We ran r²SCAN+rVV10 on ZnLa$_{2}$Te (#63) and found that its Te 5s PDOS per atom integrated over occupied states is 1.6, its occupied Te 5s band center relative to the Fermi level is -11.97 eV, its Te 5p PDOS per atom integrated over occupied states is 4.4 and its occupied Te 5p band center relative to the Fermi level is -3.72 eV.
When Hf2RhIrAs2 (Pm) is calculated with r²SCAN, the As 4s PDOS per atom integrated over occupied states is 1.6, the mean energy of the filled arsenic 4s states measured from the valence band edge is -11.80 eV, the As 4p PDOS per atom integrated over occupied states is 3.7 and the mean energy of the filled arsenic 4p states measured from the valence band edge is -3.93 eV.
We ran r²SCAN+U on monoclinic CuDy2B8O16 (No. 14) and found that its Dy 5d PDOS per atom integrated over occupied states is 1.1, its mean energy of the filled dysprosium 5d states measured from the valence band edge is -3.67 eV, its Cu 3d PDOS per atom integrated over occupied states is 9.2, its mean energy of the filled copper 3d states measured from the valence band edge is -2.89 eV, its B 2p PDOS per atom integrated over occupied states is 1.1 and its mean energy of the filled boron 2p states measured from the valence band edge is -5.62 eV.
We ran r²SCAN on Pt$_{9}$Mn$_{2}$W (#123) and found that its W 5d PDOS per atom integrated over occupied states is 4.8, its occupied W 5d band center relative to the Fermi level is -4.11 eV, its Mn 3d PDOS per atom integrated over occupied states is 5.4, its occupied Mn 3d band center relative to the Fermi level is -2.96 eV, its Pt 5d PDOS per atom integrated over occupied states is 9.0 and its occupied Pt 5d band center relative to the Fermi level is -3.70 eV.
When Ag$_{2}$TeO$_{5}$ (#9) is calculated with r²SCAN, the O 2p PDOS per atom integrated over occupied states is 5.0 and the mean energy of the filled oxygen 2p states measured from the valence band edge is -3.36 eV.
We ran r²SCAN+U on V$_{5}$O$_{12}$ (#5) and found that its V 3d PDOS per atom integrated over occupied states is 2.9, its mean energy of the filled vanadium 3d states measured from the valence band edge is -4.74 eV, its O 2p PDOS per atom integrated over occupied states is 4.7 and its mean energy of the filled oxygen 2p states measured from the valence band edge is -3.94 eV.
We ran r²SCAN+rVV10 on C$_{8}$H$_{12}$N$_{6}$O$_{3}$ (#2) and found that its C 2p PDOS per atom integrated over occupied states is 2.3, its mean energy of the filled carbon 2p states measured from the valence band edge is -6.30 eV, its H 1s PDOS per atom integrated over occupied states is 0.5, its mean energy of the filled hydrogen 1s states measured from the valence band edge is -7.20 eV, its O 2p PDOS per atom integrated over occupied states is 4.7 and its mean energy of the filled oxygen 2p states measured from the valence band edge is -4.49 eV.
We ran r²SCAN+rVV10 on Ta$_{4}$BTe$_{4}$ (#55) and found that its Te 5p PDOS per atom integrated over occupied states is 4.3 and its occupied Te 5p band center relative to the Fermi level is -2.85 eV.
We ran r²SCAN on Ga$_{2}$NbZr$_{2}$ (#127) and found that its Zr 4d PDOS per atom integrated over occupied states is 3.0, its occupied Zr 4d band center relative to the Fermi level is -1.53 eV, its Nb 4d PDOS per atom integrated over occupied states is 4.1, its occupied Nb 4d band center relative to the Fermi level is -1.31 eV, its Ga 4s PDOS per atom integrated over occupied states is 1.1 and its occupied Ga 4s band center relative to the Fermi level is -6.54 eV.
We ran r²SCAN+rVV10 on Ni$_{3}$Te$_{2}$ (#12) and found that its Ni 3d PDOS per atom integrated over occupied states is 8.9, its occupied Ni 3d band center relative to the Fermi level is -1.98 eV, its Te 5s PDOS per atom integrated over occupied states is 1.8, its occupied Te 5s band center relative to the Fermi level is -12.17 eV, its Te 5p PDOS per atom integrated over occupied states is 4.3 and its occupied Te 5p band center relative to the Fermi level is -4.21 eV.
We ran r²SCAN on IrLa$_{2}$Ca (#166) and found that its La 5d PDOS per atom integrated over occupied states is 2.1, its occupied La 5d band center relative to the Fermi level is -2.13 eV, its La 4f PDOS per atom integrated over occupied states is 0.2, its occupied La 4f band center relative to the Fermi level is -2.40 eV, its Ir 5d PDOS per atom integrated over occupied states is 8.0 and its occupied Ir 5d band center relative to the Fermi level is -2.84 eV.
We ran r²SCAN+rVV10 on HgNa$_{2}$SiS$_{4}$ (#82) and found that its Hg 5d PDOS per atom integrated over occupied states is 9.9, its mean energy of the filled mercury 5d states measured from the valence band edge is -5.97 eV, its Si 3p PDOS per atom integrated over occupied states is 2.2, its S 3p PDOS per atom integrated over occupied states is 4.9 and its mean energy of the filled sulfur 3p states measured from the valence band edge is -1.95 eV.
When NbKFr$_{2}$Te$_{4}$ (#121) is calculated with r²SCAN+rVV10, the Te 5p PDOS per atom integrated over occupied states is 4.7 and the mean energy of the filled tellurium 5p states measured from the valence band edge is -1.17 eV.
We ran r²SCAN+rVV10 on Ni$_{2}$SbTe (#164) and found that its Ni 3d PDOS per atom integrated over occupied states is 8.9, its occupied Ni 3d band center relative to the Fermi level is -2.00 eV, its Sb 5s PDOS per atom integrated over occupied states is 1.7, its occupied Sb 5s band center relative to the Fermi level is -9.83 eV, its Sb 5p PDOS per atom integrated over occupied states is 3.4 and its occupied Sb 5p band center relative to the Fermi level is -4.10 eV.
We ran r²SCAN on Bi$_{2}$CmO$_{4}$At (#123) and found that its Cm 5f PDOS per atom integrated over occupied states is 7.1, its ε_5f − E$_{VBM}$ (Cm, occupied states) is -1.22 eV, its O 2p PDOS per atom integrated over occupied states is 4.9, its mean energy of the filled oxygen 2p states measured from the valence band edge is -3.27 eV, its At 6p PDOS per atom integrated over occupied states is 5.4 and its mean energy of the filled astatine 6p states measured from the valence band edge is -1.75 eV.
When RbVO$_{8}$P$_{2}$ (#14) is calculated with r²SCAN, the Rb 4p PDOS per atom integrated over occupied states is 6.0, the mean energy of the filled rubidium 4p states measured from the valence band edge is -7.97 eV, the V 3d PDOS per atom integrated over occupied states is 2.9, the mean energy of the filled vanadium 3d states measured from the valence band edge is -3.72 eV, the P 3p PDOS per atom integrated over occupied states is 1.1 and the mean energy of the filled phosphorus 3p states measured from the valence band edge is -5.18 eV.
When Ag$_{6}$MgCa$_{5}$ (#71) is calculated with r²SCAN, the Ag 4d PDOS per atom integrated over occupied states is 9.9 and the occupied Ag 4d band center relative to the Fermi level is -5.08 eV.
When Sc$_{2}$USr$_{3}$As$_{6}$ (#12) is calculated with r²SCAN+rVV10, the U 6d PDOS per atom integrated over occupied states is 3.0, the U 5f PDOS per atom integrated over occupied states is 2.7, the mean energy of the filled uranium 5f states measured from the valence band edge is -0.59 eV, the Sc 3d PDOS per atom integrated over occupied states is 1.6, the As 4s PDOS per atom integrated over occupied states is 1.6 and the mean energy of the filled arsenic 4s states measured from the valence band edge is -9.46 eV.
We ran r²SCAN on BiAg$_{2}$La$_{5}$ (#140) and found that its Bi 6s PDOS per atom integrated over occupied states is 1.6, its occupied Bi 6s band center relative to the Fermi level is -10.97 eV, its Bi 6p PDOS per atom integrated over occupied states is 3.6 and its occupied Bi 6p band center relative to the Fermi level is -2.60 eV.
We ran r²SCAN+rVV10 on C6H4N2O7U (P212121) and found that its O 2p PDOS per atom integrated over occupied states is 4.6, its mean energy of the filled oxygen 2p states measured from the valence band edge is -2.76 eV, its N 2p PDOS per atom integrated over occupied states is 3.5, its mean energy of the filled nitrogen 2p states measured from the valence band edge is -3.99 eV, its H 1s PDOS per atom integrated over occupied states is 0.5 and its mean energy of the filled hydrogen 1s states measured from the valence band edge is -5.96 eV.
When C$_{19}$H$_{12}$F$_{6}$O (#7) is calculated with r²SCAN+rVV10, the F 2p PDOS per atom integrated over occupied states is 5.1 and the mean energy of the filled fluorine 2p states measured from the valence band edge is -6.32 eV.
When MgN$_{2}$O$_{6}$ (#205) is calculated with r²SCAN, the N 2p PDOS per atom integrated over occupied states is 1.8, the mean energy of the filled nitrogen 2p states measured from the valence band edge is -7.49 eV, the O 2p PDOS per atom integrated over occupied states is 4.6 and the mean energy of the filled oxygen 2p states measured from the valence band edge is -2.92 eV.
When IrRh$_{3}$V$_{4}$ (#26) is calculated with r²SCAN, the V 3d PDOS per atom integrated over occupied states is 3.8, the occupied V 3d band center relative to the Fermi level is -2.15 eV, the Rh 4d PDOS per atom integrated over occupied states is 8.2, the occupied Rh 4d band center relative to the Fermi level is -3.42 eV, the Ir 5d PDOS per atom integrated over occupied states is 7.9 and the occupied Ir 5d band center relative to the Fermi level is -3.76 eV.
When Y$_{13}$La$_{3}$ (#38) is calculated with r²SCAN, the La 5d PDOS per atom integrated over occupied states is 2.5, the occupied La 5d band center relative to the Fermi level is -1.06 eV, the La 4f PDOS per atom integrated over occupied states is 0.1, the occupied La 4f band center relative to the Fermi level is -0.59 eV, the Y 4d PDOS per atom integrated over occupied states is 2.0 and the occupied Y 4d band center relative to the Fermi level is -0.91 eV.